VFeP in Pnma, orthorhombic by r²SCAN → electrons per atom (filled shells, V 3d) 4.0, band centre from the Fermi level (filled shells, V 3d) -2.43 eV, electrons per atom (filled shells, Fe 3d) 7.0, band centre from the Fermi level (filled shells, Fe 3d) -2.21 eV, electrons per atom (filled shells, P 3p) 3.7, band centre from the Fermi level (filled shells, P 3p) -5.62 eV
BaSrCu3 in P3m1 by r2SCAN+rVV10 → electrons per atom (filled shells, Ba 5p) 6.0, band centre from the Fermi level (filled shells, Ba 5p) -14.23 eV, electrons per atom (filled shells, Cu 3d) 9.8, band centre from the Fermi level (filled shells, Cu 3d) -2.99 eV
ordered Rb0.5K1.5AuSb in Pm, monoclinic by r2SCAN+rVV10 → electrons per atom (filled shells, Sb 5s) 1.7, band centre from the valence band top (filled shells, Sb 5s) -8.47 eV, electrons per atom (filled shells, Sb 5p) 4.4, band centre from the valence band top (filled shells, Sb 5p) -1.38 eV
C8H8HoNO9 in P-1, triclinic by r2SCAN+rVV10 → electrons per atom (filled shells, C 2p) 2.4, band centre from the valence band top (filled shells, C 2p) -5.62 eV, electrons per atom (filled shells, O 2p) 4.8, band centre from the valence band top (filled shells, O 2p) -3.64 eV
Sr2Pt3Si5 in Ibam, orthorhombic by r²SCAN → electrons per atom (filled shells, Pt 5d) 9.0, band centre from the Fermi level (filled shells, Pt 5d) -4.27 eV, electrons per atom (filled shells, Si 3p) 3.0, band centre from the Fermi level (filled shells, Si 3p) -3.81 eV
RbRe2O2F9 in P2/c, monoclinic by r2SCAN+rVV10 → electrons per atom (filled shells, F 2p) 5.5, band centre from the valence band top (filled shells, F 2p) -5.00 eV
ZnInAlTe4 in I-4 by r2SCAN+rVV10 → electrons per atom (filled shells, Te 5s) 1.7, band centre from the valence band top (filled shells, Te 5s) -10.87 eV, electrons per atom (filled shells, Te 5p) 4.5, band centre from the valence band top (filled shells, Te 5p) -2.29 eV
C16H12N2OS in P-1 by r2SCAN+rVV10 → electrons per atom (filled shells, N 2p) 3.4, band centre from the valence band top (filled shells, N 2p) -5.04 eV, electrons per atom (filled shells, S 3p) 3.9, band centre from the valence band top (filled shells, S 3p) -3.35 eV
RhIrSb6 in C2/m, monoclinic by r2SCAN+rVV10 → electrons per atom (filled shells, Rh 4d) 8.4, band centre from the Fermi level (filled shells, Rh 4d) -3.44 eV, electrons per atom (filled shells, Ir 5d) 8.1, band centre from the Fermi level (filled shells, Ir 5d) -3.58 eV, electrons per atom (filled shells, Sb 5s) 1.7, band centre from the Fermi level (filled shells, Sb 5s) -9.94 eV
Ca3P in Pnma, orthorhombic by r2SCAN+rVV10 → electrons per atom (filled shells, P 3p) 4.9, band centre from the Fermi level (filled shells, P 3p) -2.83 eV
Ba2U2O7 in Imma, orthorhombic by r2SCAN+U → electrons per atom (filled shells, Ba 5p) 5.9, band centre from the valence band top (filled shells, Ba 5p) -11.76 eV, electrons per atom (filled shells, U 6d) 1.6, band centre from the valence band top (filled shells, U 6d) -3.96 eV, electrons per atom (filled shells, U 5f) 2.6, band centre from the valence band top (filled shells, U 5f) -1.63 eV
CaLaCuGa in F-43m, cubic by r²SCAN → electrons per atom (filled shells, Ga 4s) 1.4, band centre from the Fermi level (filled shells, Ga 4s) -5.85 eV, electrons per atom (filled shells, Ga 4p) 2.6, band centre from the Fermi level (filled shells, Ga 4p) -1.22 eV
Ag3Cl3F in Cmcm, orthorhombic by r2SCAN+rVV10 → electrons per atom (filled shells, Ag 4d) 9.7, band centre from the Fermi level (filled shells, Ag 4d) -2.52 eV, electrons per atom (filled shells, Cl 3p) 5.5, band centre from the Fermi level (filled shells, Cl 3p) -3.32 eV, electrons per atom (filled shells, F 2p) 5.7, band centre from the Fermi level (filled shells, F 2p) -3.45 eV
La3ZnN in Pnma, orthorhombic by r2SCAN+rVV10 → electrons per atom (filled shells, N 2p) 3.9, band centre from the Fermi level (filled shells, N 2p) -3.06 eV
GdNi12B6 in R-3m, rhombohedral by r²SCAN → electrons per atom (filled shells, Gd 5d) 2.0, band centre from the Fermi level (filled shells, Gd 5d) -3.24 eV, electrons per atom (filled shells, Gd 4f) 7.1, band centre from the Fermi level (filled shells, Gd 4f) -5.51 eV, electrons per atom (filled shells, Ni 3d) 8.8, band centre from the Fermi level (filled shells, Ni 3d) -2.52 eV
LaCu2Ge2 in I4/mmm by r²SCAN → electrons per atom (filled shells, Ge 4s) 1.4, band centre from the Fermi level (filled shells, Ge 4s) -8.92 eV, electrons per atom (filled shells, Ge 4p) 3.1, band centre from the Fermi level (filled shells, Ge 4p) -3.11 eV
NiFeSnO4 in Imma by r2SCAN+U → electrons per atom (filled shells, Sn 5p) 0.9, band centre from the valence band top (filled shells, Sn 5p) -5.68 eV, electrons per atom (filled shells, O 2p) 5.1, band centre from the valence band top (filled shells, O 2p) -4.21 eV
Ta3S2 in Aem2 by r²SCAN → electrons per atom (filled shells, Ta 5d) 3.9, band centre from the Fermi level (filled shells, Ta 5d) -2.69 eV, electrons per atom (filled shells, S 3p) 4.4, band centre from the Fermi level (filled shells, S 3p) -4.72 eV
C24H16Cl4I2N4O4Ru2 in P-1, triclinic by r2SCAN+rVV10 → electrons per atom (filled shells, N 2p) 3.4, band centre from the valence band top (filled shells, N 2p) -5.18 eV, electrons per atom (filled shells, H 1s) 0.7, band centre from the valence band top (filled shells, H 1s) -6.22 eV, electrons per atom (filled shells, Ru 4d) 6.8, band centre from the valence band top (filled shells, Ru 4d) -2.54 eV
MoPd6Pt in Amm2, orthorhombic by r²SCAN → electrons per atom (filled shells, Mo 4d) 5.0, band centre from the Fermi level (filled shells, Mo 4d) -3.11 eV, electrons per atom (filled shells, Pd 4d) 9.3, band centre from the Fermi level (filled shells, Pd 4d) -2.93 eV, electrons per atom (filled shells, Pt 5d) 8.9, band centre from the Fermi level (filled shells, Pt 5d) -3.55 eV
Na2Tl7 in P-31m, trigonal by r²SCAN → electrons per atom (filled shells, Tl 6s) 1.5, band centre from the Fermi level (filled shells, Tl 6s) -5.87 eV, electrons per atom (filled shells, Tl 6p) 1.6, band centre from the Fermi level (filled shells, Tl 6p) -2.73 eV
RbLuO2 in P63/mmc, hexagonal by r²SCAN → electrons per atom (filled shells, Rb 4p) 5.9, band centre from the valence band top (filled shells, Rb 4p) -10.37 eV, electrons per atom (filled shells, Lu 5d) 1.3, band centre from the valence band top (filled shells, Lu 5d) -2.15 eV, electrons per atom (filled shells, Lu 4f) 14, band centre from the valence band top (filled shells, Lu 4f) -1.73 eV
Ti4AuSnN2 in P-6m2 by r²SCAN → electrons per atom (filled shells, Ti 3d) 2.8, band centre from the Fermi level (filled shells, Ti 3d) -2.69 eV, electrons per atom (filled shells, Au 5d) 9.6, band centre from the Fermi level (filled shells, Au 5d) -4.86 eV, electrons per atom (filled shells, Sn 5s) 1.4, band centre from the Fermi level (filled shells, Sn 5s) -8.25 eV
Cu2TeBr in P4mm, tetragonal by r2SCAN+rVV10 → electrons per atom (filled shells, Cu 3d) 9.8, band centre from the Fermi level (filled shells, Cu 3d) -2.66 eV, electrons per atom (filled shells, Te 5s) 1.9, band centre from the Fermi level (filled shells, Te 5s) -11.58 eV, electrons per atom (filled shells, Te 5p) 4.4, band centre from the Fermi level (filled shells, Te 5p) -3.20 eV